First-principles data

zinc on the hafnium site near the interface of a-HfO₂ on a-InGaZn₄O₇, a-HfO₂ side, 1.0 Å from interface 2, site with 7 O nearest neighbors by HSE (remark: one site in one model; involves a charge at which the stack's own anions bond to each other; not converged with the cell's size; this method missed its lab check) → effective correlation energy U for defect charge q = -1 -0.84 eV
hydroxylated α-cristobalite SiO₂(101) with 4.9 single silanols per nm², etch step (*O)3Si(OH) + HF(g) + NH3(g) → (*O)3SiF + H2O(g) + NH3(g) (HF replacing OH, with NH3 as the proton's relay), cell area 1.63 nm² by r2SCAN+rVV10 (remark: not checked against measurements; a proton is already shared or passed in the adsorbed state; other bonds change too) → E_ads of both molecules together before reaction (negative if bound) -1.86 eV
CH₃CH₂I* → CH₃CHI* + H* on ethylbenzene-precovered Ru(0001) (1.3 molecules/nm²), 1.59 nm² cell, PhEt: ethylbenzene by harmonic transition-state theory on r2SCAN+rVV10//rev-vdW-DF2 (remark: the same calculation in rev-vdW-DF2 missed its lab check on clean surfaces' barriers; any barrier to entering the layer is left out; further bonds break past the saddle) → decadic logarithm of the reactive sticking coefficient at 300 °C in the absence of blocking by the layer -1.8
cubic BaZrO₃(100) surface in Pm3̄m, cubic perovskite structure, 16.8 Å slab, relaxed in the 1×1 cell, cut between atomic planes 2.10 Å apart, with Zr and O outermost on one side and Ba and O on the other, on the side cut with Zr and O outermost, for the outermost O atom by r²SCAN (remark: may depend on the slab's thickness) → vertical shift from the bulk lattice site (positive towards the vacuum) -0.08 Å, lateral atomic relaxation from the bulk-truncated position 0.00 Å, QTAIM atomic charge -1.38 e, minimum O-Zr distance 2.103 Å
4H-SiC, complex of a C vacancy and vanadium incorporated on the Si sublattice, 4H polytype, charge -2, spin 1/2, on the hexagonal site of C and the quasi-cubic site of Si, about Cs symmetry, nucleus: C with 3 Si at 1.84 to 1.85 Å and 1 V at 2.12 Å, 2.12 Å from the atom with the most spin, mean of 2 alike by DD-PBE0 on HSE06 geometries → isotropic ¹³C hyperfine coupling constant -10.8 MHz, ¹³C anisotropic hyperfine parameter b (A∥ = a + 2b) 1.19 MHz, integrated spin magnetization in the atom's Voronoi volume 0.004 electrons
gaseous RhH(SH)Cl3 by ωB97M-V//ωB97X-D3(BJ) (remark: the singlet is spin-contaminated, so the true gap may be twice this; a species has a lower, rearranged form) → ΔEST (singlet minus triplet) 4.5 kJ mol⁻¹
TiBr₄* + SiI₃* → TiBr₃* + SiBrI₃* on Si-terminated C49-phase TiSi₂(021), indexed in the a < c < b setting by optB88-vdW//rev-vdW-DF2 (remark: the same calculation in rev-vdW-DF2 missed its lab check; an adsorbed state has a lower form, perhaps behind a barrier; the surface itself rearranges; an adsorbate has partly split; close to its periodic image, so may depend on the cell's size; only an estimate, as no saddle converged; further bonds break past the saddle) → ΔE‡ from the separately adsorbed reactants 0.91 eV
the reaction CHCN* → CH* + CN* on Hf/N-terminated HfN(100) by harmonic transition-state theory on optB88-vdW//rev-vdW-DF2 (remark: the same calculation in rev-vdW-DF2 missed its lab check on barriers; the barrier may be too low, as DFT didn't follow the whole path) → log₁₀ of the forward rate constant kf (s⁻¹) at 200 °C -12.4, log₁₀ of the forward rate constant kf (s⁻¹) at 300 °C -7.9, log₁₀ of the forward rate constant kf (s⁻¹) at 400 °C -4.8, log10 of the reverse rate coefficient in s⁻¹ per surface site at 300 °C, for unit coverages of the reacting species 3.3
gaseous Hf(OMe)3(OSiMe3), name: trimethoxo(trimethylsiloxo)hafnium by G0W0@ωB97X-D3(BJ)//ωB97X-D3(BJ) (remark: not checked against measurements) → ionisation energy of occupied level 13, counted from the highest, degenerate levels grouped 15.4 eV, ionisation energy of occupied level 14, counted from the highest, degenerate levels grouped 16.1 eV, ionisation energy of occupied level 15, counted from the highest, degenerate levels grouped 21.8 eV, ionisation energy of occupied level 16, counted from the highest, degenerate levels grouped 21.8 eV, ionisation energy of occupied level 17, counted from the highest, degenerate levels grouped 22.7 eV, ionisation energy of occupied level 18, counted from the highest, degenerate levels grouped 28.5 eV
an O vacancy with added 2 H near the interface of Al2O3 on As-terminated In0.5Ga0.5As(001), 1.0 Å into the amorphous Al2O3 from interface 1, the upper As-terminated (001) face of In0.5Ga0.5As against Al2O3 by HSE (remark: one site in one model; one charge is only metastable; the glass itself may hold the carrier; includes a wider rearrangement of the stack; this method missed its lab check) → defect transition level (0/-1) above EV of In₀.₅Ga₀.₅As 1.31 eV, defect transition level (0/-2) above EV of In₀.₅Ga₀.₅As 0.78 eV
cassiterite (SnO₂), Cr incorporated on the Sn sublattice, uncharged, 2 unpaired electrons per defect, mean over crystal directions by r2SCAN + T-matrix and Boltzmann transport (remark: this method missed its lab check; leaves out scattering by the defect's spin or reorientation) → number density of defects degrading the 300 K lattice thermal conductivity by 10% 5.1e+19 cm^-3, number density of defects degrading the 300 K lattice thermal conductivity by 50% 7.4e+20 cm^-3
GaN, complex of Be at an interstitial site and In incorporated on the Ga sublattice, ground-state configuration in each charge state by DD-r2SCAN (remark: not checked against measurements) → trace of the relaxation volume tensor for q = +2, EF at the VBM 14.0 Å3, relaxation volume in charge state +2 with the Fermi level at the conduction band minimum 26.0 Å3, change in formation energy per unit tensile biaxial strain in the (001) plane for charge state +2 with the Fermi level at the valence band maximum -285 meV/%, strain derivative of the defect formation energy for uniaxial stress along [100] (tensile strain positive), charge state +2, EF at the VBM, minimum over defect orientations -101 meV/%, formation energy change per unit tensile strain under [100] uniaxial stress, highest value over orientations, q = +2, EF at the valence band maximum -85 meV/%
adsorbate-free Mo(110) surface, ordered monolayer of C6H6O (R-OH → RO* + ½ H2, R = phenyl), 4.09 molecules/nm², 2 per cell by rev-vdW-DF2 (remark: not checked against measurements) → work function Φ of the uncoated substrate 4.85 eV
gaseous V(NtBu)Br3, name: tribromo(tert-butylimido)vanadium by PBE0-D3(BJ)//ωB97X-D3(BJ) (remark: not checked against measurements; the double hybrid and the other functionals disagree) → vertical ionisation energy (VIE) 9.42 eV, vertical electron affinity 2.41 eV, adiabatic electron affinity 2.93 eV, anion VDE 3.36 eV
reaction SiH₄* + Cl* → SiH₃* + HCl* on Si-terminated TaSi₂(101̄2) precovered with 9.2 Cl per nm², A = 1.53 nm² by RPBE//rev-vdW-DF2 (remark: not checked against measurements; the surface itself rearranges; an adsorbed state may be short-lived; the layer rearranges into a higher form than its reference, and a lower one may exist; the layer has a lower arrangement that the search missed; may include a further rebuilding of the surface; the layer is metastable) → reaction energy relative to isolated adsorbed species, without coadsorbate interactions 1.07 eV
amorphous In-Zn oxide (In:Zn = 1:3), O atom (bonded to 2 In and 2 Zn; 3.92 Å from the defect) at an O vacancy with one H 3.5 Å away (charge -1; as H on metal; the missing O was bonded to 1 In and 3 Zn; the metals nearest to the vacant site are Zn at 1.5 Å, Zn at 2.0 Å, Zn at 2.1 Å, In at 2.1 Å and In at 3.5 Å) by r²SCAN (remark: such values missed their lab check; a learned potential made the glass; it may ionize in a larger cell; metals trap two of the electrons, and in HSE06 such forms are almost never as stable as charge +1; the sign means little, as η is near 1) → C_Q (e²qQ/h) of ¹⁷O 2.54 MHz, EFG tensor asymmetry 0.97
freestanding Hf₀.₅Zr₀.₅O₂ membrane with (101) faces and 8 cation layers, derived from the centrosymmetric Pbcn polymorph, 4.9 x 5.7 x 5.2 Å reference cell for hkl, interleaved Hf and Zr planes, top and bottom surfaces each with 3 H₂O adsorbed per 41 Å² cell by PBEsol on r2SCAN+rVV10 geometries (remark: the same calculation in r2SCAN+rVV10 missed its lab check; the bare film is only metastable) → integral adsorption energy per H₂O, starting from the uncovered film (negative for exothermic uptake) -1.340 eV
monoclinic HfO2 in P21/c, Ba on Hf's site next to W on Hf's site, charge -1, spin 1/2, about C1 symmetry, nucleus: Hf with 7 O at 2.04 to 2.30 Å, 3.4 Å from the atom with the most spin by r2SCAN on HSE06 geometries → integrated spin magnetization in the atom's Voronoi volume 0.007 electrons
amorphous In-Ga-Zn-O (In:Ga:Zn = 3:1:1), In atom (bonded to 4 O and 1 H; to 5 O without the defect; 1.99 Å from the defect) at an O vacancy holding one H (charge +1; as H on metal; the missing O was bonded to 2 In and 1 Ga; nearest metals Ga at 1.8 Å, In at 2.1 Å, In at 2.6 Å, In at 3.2 Å and In at 3.7 Å) by r²SCAN (remark: such values missed their lab check, which had only other elements; a learned potential made the glass) → QCC C_Q for In-115 -293 MHz, EFG tensor asymmetry 0.16
elementary step MoOCl₄(ads) + SiCl₃(ads) → MoOCl₃(ads) + SiCl₄(ads) on Mo/Si-terminated tetragonal MoSi₂(110) by optB88-vdW//rev-vdW-DF2 (remark: this method puts whole depositions too far uphill) → reaction energy relative to isolated adsorbed species, without coadsorbate interactions -0.31 eV
polar orthorhombic (Pca21) ZrO2 with Sn on 6.25% of the cation sites, (111) film at +2% biaxial strain, one quasi-random Zr30Sn2O64 cell, lowest unconstrained path found for polarization reversal in 32 formula units by r2SCAN+rVV10 (remark: not checked against measurements; the saddle is unconfirmed) → polarization switching barrier 18.9 meV per formula unit
isolated Sb adatom on the clean (001) surface of tetragonal β-Mo₂N-type W₂N by rev-vdW-DF2 (remark: the surface is metastable, as it has a lower form) → shortest adatom–N bond length at the saddle point of the hop with the lowest activation energy 2.63 Å, height h at the TS of the most favorable hop, above the top atom of the clean surface 2.05 Å, net atomic charge from Bader analysis at the saddle of the easiest hop -0.16 e, abs(μ_spin) on the adatom (Hirshfeld, easiest-hop saddle) 0.00 μB
unsupported (001) nanosheet comprising 6 cationic layers of m-HfO₂ (P21/c), 2×1 cell, bare, 2 Nd_Hf + 1 V_O per 53 Å² cell, dopants in the second cation layer by r2SCAN+rVV10 (remark: this method missed its lab check; the doped film is only metastable with the dopants in the middle) → segregation energy relative to the film centre, negative if favourable -0.341 eV per Nd
Si–N bond cleavage in the silicon nitride cluster model Si(NHSiH₃)(OH)₂-NHSiH₃ by F⁻ with NH₄⁺ in aqueous solution, 3 extra explicit H2O, [preassociated etchant] = 1 M, associative mechanism by ωB97M-V/SMD//B3LYP-D4 (remark: this method missed its lab check; the change with temperature is unreliable; ωB97M-V's Si-N barriers are far below those from measured etch rates) → Gibbs free energy of activation ΔG‡ at 80 °C for the greatest climb from the reactants or any previously reached minimum 53.4 kJ mol⁻¹, log10 of the reaction rate per bond in 1/s from the Eyring equation at 80 °C with the preassociated etchant complex at 1 M 5.0
AlBrI₃ adsorbed on Al-terminated D023-ZrAl₃(110) by r2SCAN+rVV10//rev-vdW-DF2 (remark: the same calculation in rev-vdW-DF2 missed its lab check; some starts fell apart, so it may be short-lived) → E_form using solid Al and HBr, HI and H₂ gases as references -6.26 eV
corundum (Al₂O₃), Ta at an interstitial site, charge +2, spin 1/2, about Ci symmetry, nucleus: O with 4 Al at 1.88 to 2.20 Å and 1 Ta at 2.11 Å, 2.11 Å from the atom with the most spin, mean of 2 alike by r2SCAN on HSE06 geometries (remark: this charge is never the stable one) → integrated spin magnetization in the atom's Voronoi volume 0.058 electrons
1.5% biaxially tensile-strained SiO₂/Si(001) stack, Si atom (bonded to 2 O at 1.68 to 1.86 Å and 2 Si at 2.38 Å; 4.7 Å from the defect's centre; 2.2 Å into the Si from the interface) at a Si vacancy (charge +2; 2.1 Å into the Si from the interface) in a stack by HSE06 ΔSCF (remark: atoms' shifts narrowly missed their lab check; one small model of the interface; atoms move off their sites; the frozen core made Si's shifts 12% too large in test molecules) → ΔEB(Si 2p) relative to the same atom in the defect-free system 2.18 eV
Ga₂O₃ with an amorphous structure, Ga atom (neighbours O at 1.87, 1.88, 2.00 and 2.08 Å; H at 1.77 Å; nearest metal Ga at 2.87 Å; 1.77 Å from the defect) at an O vacancy holding two H (charge +2; as one H on metal and a hydroxyl; the missing O was bonded to 3 Ga; nearest metals Ga at 1.8 Å, Ga at 1.8 Å, Ga at 2.3 Å, Ga at 2.9 Å and Ga at 3.3 Å) by HSE06 on r2SCAN geometries (remark: such values missed their lab check; a learned potential made the glass) → ⁷¹Ga quadrupolar coupling constant C_Q -15.8 MHz, EFG tensor asymmetry 0.76
Ir in place of one Al atom 1.1 Å below the Al-terminated Al3Ta(110) surface by rev-vdW-DF2 → z(Ir) − z(top atoms of clean surface) -1.11 Å, off-site relaxation distance of iridium 0.06 Å, nearest-neighbor Ir–Al distance 2.63 Å, nearest-neighbor Ir–Ta distance 2.83 Å, partial charge on Ir from Bader analysis -2.62 e, Δr_max (host atoms) 0.15 Å
Zr in P63/mmc, Cr on Zr's site by RPBE on r2SCAN geometries (remark: not checked against measurements) → dissolution energy of Cr, referenced to bulk Cr 0.96 eV
unsupported (111) nanosheet comprising 6 cationic layers of m-ZrO₂ (P21/c), unpassivated slab, 1 Al in place of Zr and 1 interstitial H per 49 Å² in-plane cell, dopants in the second cation plane from the surface by r2SCAN+rVV10 (remark: not checked against measurements) → average change in bond vectors upon doping, cation layer 1 counted from the surface near the dopants 0.15 Å, average change in bond vectors upon doping, cation layer 2 counted from the surface near the dopants 0.27 Å, average change in bond vectors upon doping, cation layer 3 counted from the surface near the dopants 0.11 Å, average change in bond vectors upon doping, cation layer 4 counted from the surface near the dopants 0.05 Å, average change in bond vectors upon doping, cation layer 5 counted from the surface near the dopants 0.02 Å, average change in bond vectors upon doping, cation layer 6 counted from the surface near the dopants 0.01 Å
hexagonal NbSi₂(0001) surface in P6₂22, C40, 19.7 Å slab model, (1×1) relaxed, interlayer d = 2.19 Å at the cleavage plane, Nb and Si in both terminating layers, Nb at 0.06 Å under the highest surface atom by r²SCAN (remark: r2SCAN probably overstates the clean faces' magnetism) → vertical shift from the bulk lattice site (positive towards the vacuum) -0.04 Å, lateral atomic relaxation from the bulk-truncated position 0.00 Å, QTAIM atomic charge 0.80 e, minimum Nb-Si distance 2.551 Å